[r²SCAN shifted to the HSE06 gap] pyrite-type SnN2: static refractive index n(0) = 2.56, optical dielectric constant = 6.56, real refractive index (589 nm) = 2.71, direct absorption onset at α = 1 μm⁻¹ = 2.64 eV, computed blueshift of the absorption onset from the bandgap = 0.29 eV, direct absorption onset at α = 10 μm⁻¹ = 3.19 eV
[r²SCAN shifted to the HSE06 gap] K2Os3WO12 [Cm]: static refractive index n(0) = 3.66, optical dielectric constant = 13.4, real refractive index (589 nm) = 2.12, birefringence Δn at long wavelengths = 1.619, 589 nm birefringence = 0.528, direct absorption onset at α = 1 μm⁻¹ = 0.83 eV
[r²SCAN+U+rVV10 shifted to the HSE06 gap] RbVI3 [P63cm]: static refractive index n(0) = 1.96, optical dielectric constant = 3.85, real refractive index (589 nm) = 2.02, birefringence Δn at long wavelengths = 0.034, 589 nm birefringence = 0.040, Abbe no. = 23
[r²SCAN+rVV10 shifted to the HSE06 gap] HgInZrI6 [P312]: static refractive index n(0) = 2.81, optical dielectric constant = 7.90, real refractive index (589 nm) = 2.45, birefringence Δn at long wavelengths = 0.490, 589 nm birefringence = 0.078, direct absorption onset at α = 1 μm⁻¹ = 0.56 eV
[r²SCAN+rVV10 shifted to the HSE06 gap] MgGa2S4 [R-3m]: static refractive index n(0) = 2.31, optical dielectric constant = 5.33, real refractive index (589 nm) = 2.41, birefringence Δn at long wavelengths = 0.086, 589 nm birefringence = 0.094, direct absorption onset at α = 1 μm⁻¹ = 3.22 eV
[r²SCAN+rVV10 shifted to the HSE06 gap] PS2 [C2]: static refractive index n(0) = 2.51, optical dielectric constant = 6.29, real refractive index (589 nm) = 2.67, birefringence Δn at long wavelengths = 0.406, 589 nm birefringence = 0.507, Abbe no. = 11
[r²SCAN+rVV10 shifted to the HSE06 gap] C14H18Cl2HgN2 [P-4b2]: static refractive index n(0) = 1.75, optical dielectric constant = 3.06, real refractive index (589 nm) = 1.79, birefringence Δn at long wavelengths = 0.174, 589 nm birefringence = 0.192, Abbe no. = 29
[r²SCAN shifted to the HSE06 gap] Pb(N3)Cl [P21/m]: static refractive index n(0) = 2.27, optical dielectric constant = 5.15, real refractive index (589 nm) = 2.38, birefringence Δn at long wavelengths = 0.724, 589 nm birefringence = 0.851, Abbe no. = 15
[r²SCAN shifted to the HSE06 gap] Mg4B6O13 [I-43m]: static refractive index n(0) = 1.62, optical dielectric constant = 2.61, real refractive index (589 nm) = 1.63, Abbe no. = 85, direct absorption onset at α = 1 μm⁻¹ = 7.44 eV, computed blueshift of the absorption onset from the bandgap = 0.70 eV
[r²SCAN+rVV10 shifted to the HSE06 gap] C21H15NS2 [P-1]: static refractive index n(0) = 2.00, optical dielectric constant = 4.00, real refractive index (589 nm) = 2.18, birefringence Δn at long wavelengths = 0.541, 589 nm birefringence = 0.835, direct absorption onset at α = 1 μm⁻¹ = 2.81 eV
[r²SCAN+rVV10 shifted to the HSE06 gap] C7H12AgN5S3 [P-1]: static refractive index n(0) = 1.90, optical dielectric constant = 3.62, real refractive index (589 nm) = 1.95, birefringence Δn at long wavelengths = 0.178, 589 nm birefringence = 0.200, Abbe no. = 25
[r²SCAN+rVV10 shifted to the HSE06 gap] Tl2Ag2PuSe4 [C2/m]: static refractive index n(0) = 3.29, optical dielectric constant = 10.9, real refractive index (589 nm) = 2.91, birefringence Δn at long wavelengths = 0.346, 589 nm birefringence = 0.198, direct absorption onset at α = 1 μm⁻¹ = 1.06 eV
[r²SCAN shifted to the HSE06 gap] Tl2SrCr2O8 [R-3m]: static refractive index n(0) = 2.21, optical dielectric constant = 4.88, real refractive index (589 nm) = 2.32, birefringence Δn at long wavelengths = 0.001, 589 nm birefringence = 0.012, Abbe no. = 14
[r²SCAN shifted to the HSE06 gap] Na2SrNp2O7 [I4/mmm]: static refractive index n(0) = 1.98, optical dielectric constant = 3.93, real refractive index (589 nm) = 2.06, birefringence Δn at long wavelengths = 0.034, 589 nm birefringence = 0.063, direct absorption onset at α = 1 μm⁻¹ = 2.99 eV
[r²SCAN shifted to the HSE06 gap with spin–orbit coupling] PbB2O3F2 [P31m]: static refractive index n(0) = 1.81, optical dielectric constant = 3.27, real refractive index (589 nm) = 1.84, birefringence Δn at long wavelengths = 0.020, 589 nm birefringence = 0.022, Abbe no. = 45
[r²SCAN+rVV10 shifted to the HSE06 gap] Na3CeNp2Se6 [C2/m]: static refractive index n(0) = 2.42, optical dielectric constant = 5.86, real refractive index (589 nm) = 2.85, birefringence Δn at long wavelengths = 0.325, 589 nm birefringence = 0.876, direct absorption onset at α = 1 μm⁻¹ = 2.11 eV